{"formula": "rutile (O2Ti)", "xc": "SevenNet-l3i5 (machine-learned potential)", "softest optical mode frequency at q = 0 (negative if unstable) [cm-1]": -135.0}